When Pb3Ti2SnO9 (P4/mmm, no. 123) (12 GPa) is calculated with MACE-MPA-0 (machine-learned potential), the volume is 12.2 Å³/atom.
When Al5Sb4Bi (R3m, no. 160) is calculated with PET-OMat-S (machine-learned potential) (remark: without LO-TO splitting), the maximum zone-center phonon frequency (no LO-TO splitting) is 315 cm^-1.